monoclinic CuCo2VZr2 in C2/m
functional: PBEsol
density of states N(E) averaged over approximately E_F ± 0.4 eV: 1.090 states/eV per atom

orthorhombic Hf4CO in Pmmm
functional: HSE06
density of states N(E) averaged over approximately E_F ± 0.4 eV: 0.332 states/eV per atom

Sr2Bi2S7 in Imma, at 4 GPa
functional: HLE17
remark: doubtful
density of states N(E) averaged over approximately E_F ± 0.4 eV: 0.285 states/eV per atom

orthorhombic Ni3CoHf4Si4 in Pmm2, with the lattice vectors of V4CoNi3Si4
functional: HISS
density of states N(E) averaged over approximately E_F ± 0.4 eV: 0.224 states/eV per atom